## Mg3In3Si2 in Pm
PBE results
average distance from Si to its 9 nearest neighbors: 2.909 angstrom

## ZrTiSiGe in Pm, 1 + 1 superlattice
PBE results
average distance from Si to its 9 nearest neighbors: 2.695 angstrom
average distance from Ge to its 9 nearest neighbors: 2.703 angstrom